DFT results

| Compound | Case | Functional | Remark | Result |
|---|---|---|---|---|
| 4H-CSi | vanadium replacing Si complexed with a missing C atom, 4H polytype, charge +1, spin 1, on the hexagonal site of C and the hexagonal site of Si, about C3v symmetry, nucleus: C with 4 Si at 1.88 to 1.89 Å, 3.83 Å from the atom with the most spin, mean of 3 alike | HSE | - | A_iso(¹³C) 0.88 MHz; axial component b of the carbon-13 hyperfine tensor (A∥ = a + 2b) 0.34 MHz; local spin population from Voronoi analysis 0.001 electrons |
| cubic diamond (C) | S substitutional (S_C), charge +1, spin 1/2, about C3v symmetry, nucleus: C with 4 C at 1.53 to 1.55 Å, 3.9 Å from the atom with the most spin, mean of 6 alike | r2SCAN on HSE06 geometries | in a test radical the isotropic part was over 25% off the all-electron value | A_iso(¹³C) 7.83 MHz; axial component b of the carbon-13 hyperfine tensor (A∥ = a + 2b) 0.55 MHz |